monoclinic ZrO2 (space group P21/c), Ga on Zr's site next to a vacancy of O, charge -2, spin 1/2, on the O site with 3 Zr at a mean 2.09 Å, about C1 symmetry, nucleus: Zr with 7 O at 2.04 to 2.27 Å, 3.46 Å from the atom with the most spin; PBEsol on HSE06 geometries (remark: hardly checked against measurements for such a metal; much of the isotropic part may be the PAW potential's error; the isotropic part is numerically unsure by about 3 MHz; the orbital term is left out, and may be large; the isotropic part lacks core polarization); a_iso(⁹¹Zr) -10.3 MHz
HfZrO4 (space group Pc), Al on Hf's site next to W on Hf's site, polar orthorhombic phase, Hf and Zr in alternate (001) planes, charge -1, spin 1, about C1 symmetry, nucleus: Zr with 7 O at 2.02 to 2.34 Å, 3.41 Å from the atom with the most spin; DD-PBE0 on HSE06 geometries (remark: hardly checked against measurements for such a metal; the isotropic part is numerically unsure by about 3 MHz; the isotropic part lacks core polarization); a_iso(⁹¹Zr) -5.50 MHz